Simulation summary

crystal; system; functional; remark; result
gaseous Bi(SiH3); name: (silyl)bismuth; ωB97M-V//ωB97X-D3(BJ); -; "Bi 6p contribution to the orbital from which the electron is removed in vertical ionisation 94 %; r_rms of the orbital vacated on vertical ionisation 1.8 Å"
amorphous oxide with a metal composition of In:Ga:Zn = 5:1:6; "Zn atom (bonded to 4 O; 3.07 Å from the defect) at an O vacancy holding one H (charge -1; as H on metal; the missing O was bonded to 2 In and 2 Zn; nearest metals Zn at 1.9 Å, In at 2.1 Å, In at 2.1 Å, Zn at 2.5 Å and In at 3.2 Å)"; HSE06 on r2SCAN geometries; "such values missed their lab check; a learned potential made the glass; it may ionize in a larger cell; metals trap two of the electrons, and in HSE06 such forms are almost never as stable as charge +1"; C_Q (e²qQ/h) of ⁶⁷Zn 9.8 MHz